RPBE run on hydrogen volume diffusion in crystalline fcc aluminum (remark: the same calculation in r2SCAN missed its lab check) finished: energy of H in the substitutional position above its ground-state configuration there = 0.30 eV, excess energy of H on an interstitial site over the most favorable H configuration there = 0.00 eV